Simulation summary

Compound & Space group & Case & Theory & Static permittivity entered in the AMSET transport calculation & Effective polar-optical-phonon (POP) energy [meV] \\
\hline
Cu2HgSiTe4 & Pmn21, #31 & temperature: 600, bands: hse06, carriers: holes, doping: 19 & phonons at Γ and the response to a field (r2SCAN+rVV10) & 15.1 & 11 \\